PBE+D3(BJ) run on WSTe, 2D form, two monolayers stacked with a 180° twist, sulfur above tungsten (remark: doubtful) finished: CBM depth below vacuum = 3.01 eV
LDA run on indium selenide InSe, 2D form, parallel-stacked bilayer, Se on top of Se finished: CBM depth below vacuum = 4.64 eV
HSE06 run on zirconium sulfide ZrS2, 2D form, two monolayers stacked with a 180° twist, sulfur above zirconium finished: CBM depth below vacuum = 5.21 eV
HSE06 run on tungsten telluride WTe2, 2D form, two monolayers stacked with a 180° twist, tellurium above tungsten finished: CBM depth below vacuum = 3.49 eV
r²SCAN+rVV10 run on indium sulfide InS, 2D form, bilayer, 180° twist, S on top of S finished: CBM depth below vacuum = 4.50 eV
r2SCAN run on tungsten sulfide WS2, 2D form, bilayer, 180° twist, S on top of S finished: CBM depth below vacuum = 3.89 eV
PBE+D3(BJ) run on tin sulfide SnS2, 2D form, bilayer, parallel stacking, S above subsurface S finished: CBM depth below vacuum = 5.20 eV
LDA run on bismuth telluride Bi2Te3, 2D form, bilayer, 180° twist, Te on top of Te finished: CBM depth below vacuum = 4.59 eV